Calculated properties

## the second transition state in the aqueous oxidation of the Si-H bond of Si(SiH3)2F-H (a cluster model of silicon) by H2O2 with F⁻, 3 further explicit waters, etchant at 1 mol/L, its parts already together, multistep oxidation; at this point: H-O forms, Si-H breaks, O-O breaks and H transfer
B3LYP-D4/C-PCM results
d(Si–H) for the bond to the leaving group: 1.604 angstrom
abs(ν_imag): 745 cm⁻¹

## reaction Ni(PF3)4* → Ni(PF3)3* + PF3* on the Ni/Si termination of NiSi(111) precovered by Cl at 5.2 per nm², 1.54 nm² cell
rev-vdW-DF2 results
remark: this method missed its lab check on clean surfaces' barriers; the barrier may be too high, as the path starts above the reactants' lowest state; the layer rearranges into a higher form than its reference, and a lower one may exist; the search may have missed a lower arrangement of the layer; the clean surface was searched harder than the layer
ΔE_a,app (covered − clean), with gas-phase reference states: 0.69 eV